Calculated properties

CCSD(T)//ωB97X-D3(BJ) predicts that the gas-phase dissociative ionization e⁻ + IrH → Ir⁺ + H + 2 e⁻ (remark: not checked against measurements; includes a large, rough spin-orbit shift; a ground state's spin is unsure) has a thermochemical onset at 0 K of 11.73 eV.
CCSD(T)//ωB97X-D3(BJ) predicts that the gas-phase dissociative electron attachment e⁻ + EtCpH → C5H5 (SMILES [C]1=CC=CC1) + C2H5⁻ (parent molecule: 1-ethylcyclopentadiene) (remark: not checked against measurements) has a thermochemical onset at 0 K of 4.75 eV.
B2GP-PLYP-D3(BJ)//ωB97X-D3(BJ) predicts that the gas-phase EI fragmentation pathway AlHI + e⁻ → AlI + H⁺ + 2e⁻ (remark: not checked against measurements) has a thermochemical onset at 0 K of 15.09 eV.
ωB97M-V//ωB97X-D3(BJ) predicts that the electron-induced dipolar dissociation of gaseous BFCl into Cl⁻ and BF⁺ (remark: not checked against measurements) has a thermochemical onset at 0 K of 10.25 eV.